Simulation summary

intermetallic ScGa(100) slab (Cmcm, orthorhombic), 11.9 Å slab by HISS → workfunction 3.86 eV
intermetallic Y2Rh2Au(100) slab (P4/mbm, tetragonal), 3.6 Å slab by HSE (remark: doubtful) → workfunction 3.27 eV
Sc4PtCu2Ga (R-3m), (10-10) surface, 4.0 Å film by r2SCAN+SOC → workfunction 3.32 eV
Nb2PdSi2 (P4/mbm), (101) surface, 12.7 Å film by HSE → workfunction 3.88 eV